Compound; Theory; Minimum interfacial distance [Å]; Dipole-induced potential shift at the interface [eV]
I4/mmm In(110) on top of Pmc2₁ AlGaN₂(100) [wurtzite (11-20)]; r2SCAN+rVV10; 2.22; -0.254
Im3̄m Na(110) on top of R3̄m RbNdS₂(101̄4); r2SCAN+rVV10; 2.84; 0.616
Fm3̄m HfC(100) on top of Fm3̄m CaO(100); r2SCAN+rVV10; 2.35; 2.72
Pnma Pd₃B(010) on top of R3̄m GeSb₂Te₄(0001); r2SCAN+rVV10; 2.63; -0.0692
Pm3̄m VRh₃(110) on top of P2/c Lu₂WO₆(001); r2SCAN+rVV10; 1.83; 0.324
P6₃/mmc Ti(101̄0) on top of R3̄c CaCO₃(101̄4), coincidence cell 3; r2SCAN+rVV10; 2.05; 1.54
Im3̄m Nb(110) on top of Pnna BiTaO₄(010); r2SCAN+rVV10; 2.01; 2.30
P4/mmm FePt(001) on top of Pm3̄m ScF₃(100); r2SCAN+rVV10; 1.98; -0.940